Simulation summary

With GFN1-xTB (tight binding), we obtain for GeSi$_2$N$_4$ in Cc, monoclinic (-0.5% axial strain in the [010] direction) an electron effective mass of 0.71 mₑ.

Calculations on Ge$_3$Si in P-3m1, trigonal (uniaxial ε_[0001] = +1.6%, ε$_⊥$ = 0) with PBE yield a lowest optical-branch frequency at the BZ center (negative for an imaginary mode) of 55.58 cm⁻¹.